Q: What does G0W0 from r2SCAN + r2SCAN relaxation energies give for interstitial Ni in cubic Y2O3 [Ia-3] (remark: a lower state may be missing; less sure for a partly filled d or f shell; the carriers may be the host's own; a charge may not be stable; the host's gap may be too narrow; not converged with the cell's size; not checked against measurements)?
A: The trap level E<sub>t</sub> − E<sub>v</sub> (−1/0) is 5.70 eV.

Q: What does hybrid DFT (HSE06) give for the P-vacancy pair (P<sub>Ge</sub>–V<sub>Ge</sub>) in zinc-blende Si<sub>0.5</sub>Ge<sub>0.5</sub> [F-43m] (ordered alloy, total magnetic moment 1 μB for q = 0 and 0 μB for q = -1) (remark: the same atoms are lower as another defect; it has rearranged away from the named sites)?
A: The trap level E<sub>t</sub> − E<sub>v</sub> (−1/0) is 0.52 eV and the trap depth E<sub>c</sub> − E<sub>t</sub> (−1/0) is 0.57 eV.